Simulation summary

Crystal & Case & Theory & Remark & Result \\
\hline
pristine ($\bar{1}$11) facet of monoclinic-phase ZrO$_{2}$ & ordered monolayer of the thiol C12H10S (R-SH → RS* + H*, R = biphenyl-4-yl, H* on a surface anion), 2.25 molecules/nm², 1 per cell & rev-vdW-DF2 & not checked against measurements & monolayer formation energy per molecule from the uncoated substrate and the vapor (negative values favorable) -2.23 eV; SAM formation energy per area vs the unfunctionalized surface and gas-phase precursor (favorable when negative) -5.0 eV/nm² \\
free-standing (011) slab of monoclinic (P21/c) Hf$_{0.5}$Zr$_{0.5}$O$_{2}$ with 7 cation layers & Hf and Zr ordered on alternating planes, unpassivated & one-shot HSE06 on r²SCAN+rVV10 orbitals and geometries & not checked against measurements & γ$_{surf}$ (mean of both faces) 1.68 J/m^2; ΔE vs. bulk monoclinic (P21/c) 563.3 meV per cation \\